DFT results

[ωB97X-D3(BJ)] the gas-phase reaction Ru(C2H5)Cp(CO)2 + cyclo[OSiH2OSiH2OSiH2] → Ru(OSiH2OSiH2OSiH2CH2CH3)Cp(CO)2, second reactant: a molecular model of a siloxane ring of three Si; surface modeled: silica: r(Ru–C) of the reacting bond in the first reactant = 2.13 angstrom, MBO(Ru–C) for the reacting bond in the first reactant = 0.91, Hirshfeld stockholder charge of the first reactant's ruthenium atom = 0.33 e, internuclear distance of the reacting Si–O bond in the second reactant = 1.64 angstrom, MBO(Si–O) for the reacting bond in the second reactant = 1.11, Hirshfeld atomic charge of Si at the reaction center in reactant 2 = 0.51 e
[ωB97X-D3(BJ)] gaseous Ru(CO)3(N2)⁻, doublet, anion of: tricarbonyl(dinitrogen)ruthenium: shortest Ru–C bond length (central atom to ligand) = 1.862 angstrom, longest Ru(center)–C(ligand) distance = 1.885 angstrom, distance from the ruthenium centre to a ligand nitrogen atom = 2.028 angstrom, narrowest C–Ru–C angle = 93 deg, largest C–Ru–C bond angle = 125 deg, narrowest C–Ru–N angle = 101 deg
[r2SCAN] Al_Ga + H near the interface of amorphous Al2O3 on amorphous InGaZnO4, 6.3 Å from interface 1 on the amorphous InGaZnO4 side (remark: one site in one model; includes a wider rearrangement of the stack; not checked against measurements): energy required to remove the H atom to a free atom, with the Fermi level at the VBM of amorphous InGaZnO4 = 4.85 eV, binding energy of H relative to a free H atom (positive if bound), Fermi level at midgap of amorphous InGaZnO4 = 4.10 eV, binding energy E_b referenced to an isolated H atom, positive for a bound state, for the Fermi level at the conduction band minimum of amorphous InGaZnO4 = 3.34 eV
[ωB97X-D3(BJ)] gaseous TaCl2(OMe), name: dichloro(methoxo)tantalum: distance from the tantalum centre to a ligand chlorine atom = 2.276 angstrom, tantalum–oxygen distance = 1.822 angstrom, chlorine–tantalum–chlorine angle = 123 deg, Cl–Ta–O interatomic angle = 119 deg